Computed values

## Ru$_{2}$OsP$_{12}$ (P1)
PET-OMAD-S (machine-learned potential) results
transverse speed of sound in a polycrystal: 4.138 km/s
elastic Debye temperature: 549.9 K

## Hg$_{2}$ZnCd$_{7}$S$_{4}$Se$_{6}$ (Cm)
PET-OMAD-S (machine-learned potential) results
transverse speed of sound in a polycrystal: 1.655 km/s
elastic Debye temperature: 186.8 K

## La$_{4}$Zn$_{4}$SiGe$_{3}$ (C2)
MACE-MPA-0 (machine-learned potential) results
transverse speed of sound in a polycrystal: 2.709 km/s
elastic Debye temperature: 312.9 K

## HfTa2Co4Ge2Si2 (Immm)
PET-OMat-S (machine-learned potential) results
transverse speed of sound in a polycrystal: 3.152 km/s
elastic Debye temperature: 436.1 K

## VCr$_{3}$Pt$_{12}$ (Im$\bar{3}$m)
LDA results
transverse speed of sound in a polycrystal: 2.623 km/s
elastic Debye temperature: 361.3 K

## Co$_{5}$Cu$_{3}$Al$_{2}$ (Pm)
PET-OMat-S (machine-learned potential) results
transverse speed of sound in a polycrystal: 2.826 km/s
elastic Debye temperature: 414.0 K

## IrNiCuAg$_{4}$ (Cm)
MACE-MPA-0 (machine-learned potential) results
transverse speed of sound in a polycrystal: 1.838 km/s
elastic Debye temperature: 247.1 K

## MnCoFe$_{3}$Ni$_{3}$ (I4mm)
MACE-MPA-0 (machine-learned potential) results
transverse speed of sound in a polycrystal: 2.904 km/s
elastic Debye temperature: 427.8 K